Q: What does HSE06 give for P on the Si site (P_Si) in AgCuHgSiSe4 (I-4, tetragonal)?
A: The (1+/0) charge transition level above the VBM is 0.85 eV and the (1+/0) charge transition level below the CBM is 0.00 eV.